4H-CSi, complex formed by a vanadium atom occupying a silicon lattice site and a fluorine atom occupying a carbon lattice site, 4H polytype, charge -1, spin 3/2, on the hexagonal site of Si and the quasi-cubic site of C, about Cs symmetry, nucleus: Si with 4 C at 1.84 to 1.91 Å, 3.08 Å from the atom with the most spin, mean of 2 alike / DD-PBE0 on HSE06 geometries / net unpaired spin inside the atomic Voronoi polyhedron 0.031 electrons
non-crystalline Ga2O3, Ga atom (neighbours O at 1.89, 1.92, 1.93 and 2.17 Å; H at 1.59 Å; nearest metal Ga at 2.93 Å; 1.59 Å from the defect) at an O vacancy holding one H (charge -1; as H on metal; the missing O was bonded to 3 Ga; nearest metals Ga at 1.4 Å, Ga at 1.5 Å, Ga at 2.6 Å, Ga at 2.8 Å and Ga at 3.4 Å) / LAK on r2SCAN geometries (remark: such values missed their lab check; a learned potential made the glass; the structure isn't a minimum in HSE06; metals trap two of the electrons) / C_Q (e²qQ/h) of ⁷¹Ga 39.3 MHz / EFG tensor asymmetry 0.79
O on N's site with added H near the interface of Al2O3 on GaN(0001), 4.1 Å into the GaN from its (0001) gallium-face interface with Al2O3 (interface 1) / HSE06 hybrid DFT (remark: one site in one model; the passivant doesn't stay bonded at the defect; its depth differs with its charge; not checked against measurements) / passivation energy referenced to molecular H2 (negative = exothermic, EF at mid-gap of GaN) 0.40 eV
an O vacancy with added N near the interface of amorphous HfO2 on amorphous In3GaZn2O8, 0.5 Å into the amorphous In3GaZn2O8 from interface 1 / TASK (remark: one site in one model; shallow levels aren't counted; the passivant doesn't stay bonded at the defect; the defect moves or rebonds away from this site; includes a wider rearrangement of the stack; a more oxidized form may be more stable) / stable charge state at the a-In3GaZn2O8 VBM 5 e